At the LDA level, Fe (Fm-3m, #225) (at 5 GPa) (remark: doubtful) shows an incompressibility of 367 GPa. Measurements on Fe (Im-3m) at ambient pressure find a bulk modulus of 160 GPa (approximate). According to PBEsol, ordered ZnSe0.75Te0.25 (R3m, #160) has an incompressibility of 60 GPa.